DFT results

1. BaY$_{2}$GeN$_{4}$ (Cmcm): DFT-r2SCAN average volume per atom 15.5 Å³/atom
2. CuCrHfS$_{4}$ (P2): DFT-r2SCAN average volume per atom 18.5 Å³/atom
3. NbMnCo (Imma): DFT-r2SCAN average volume per atom 13.3 Å³/atom
4. Zr$_{3}$PdAl$_{3}$Ge$_{2}$ (P$\bar{6}$2m): DFT-r2SCAN average volume per atom 17.5 Å³/atom
5. RbAgHfF$_{6}$ (P$\bar{3}$1c): DFT-r2SCAN average volume per atom 20.0 Å³/atom
6. Sc$_{5}$HfAu$_{6}$ (Immm): DFT-r2SCAN average volume per atom 19.5 Å³/atom
7. Zr$_{5}$Ti$_{5}$Sn$_{6}$ (Amm2): DFT-r2SCAN average volume per atom 20.6 Å³/atom
8. Ca$_{2}$Sn$_{3}$O$_{8}$ (C2/m): DFT-r2SCAN average volume per atom 13.9 Å³/atom
9. MgPdTe (C2): DFT-r2SCAN average volume per atom 21.3 Å³/atom
10. LaGaV2O8 (P-3m1): DFT-r2SCAN average volume per atom 14.1 Å³/atom
11. Rb$_{2}$CeNi$_{3}$S$_{6}$ (Fmmm): DFT-r2SCAN average volume per atom 23.8 Å³/atom
12. EuPtAl$_{2}$Ge (I4mm): DFT-r2SCAN average volume per atom 19.5 Å³/atom
13. Ba$_{2}$Cu$_{3}$ScO$_{6}$ (P4/mmm): DFT-r2SCAN average volume per atom 14.2 Å³/atom
14. SrZn$_{2}$InAl (I4mm): DFT-r2SCAN average volume per atom 22.5 Å³/atom
15. Mg$_{4}$PdAg$_{2}$ (R$\bar{3}$m): DFT-r2SCAN average volume per atom 19.1 Å³/atom
16. CaNi$_{2}$GeSi (I4mm): DFT-r2SCAN average volume per atom 15.7 Å³/atom